First-principles data

strontium iron molybdate [I4/m], (100)-oriented surface, terminated by half a layer of O, with half a layer of O and Sr₂FeMoO₂ beneath
functional: r2SCAN
work function: 3.93 eV

lithium strontium silicide (LiSr₂Si₃) [Fddd], (010)-oriented surface, terminated by Li (out of LiSi₂), with Si, 2 Si (out of LiSi₂), 4 Sr, LiSi₂, Si, Si, LiSi₂ and 4 Sr beneath
functional: r2SCAN
work function: 3.51 eV

lutetium ruthenium oxide (LuRu₃O₉) [P2₁/m], (001)-oriented surface, O-terminated, with 2 Ru beneath
functional: r2SCAN
work function: 5.28 eV

W₃Mo intermetallic [P2/m], (011)-oriented surface, Mo-terminated, with W beneath
functional: r2SCAN
work function: 4.24 eV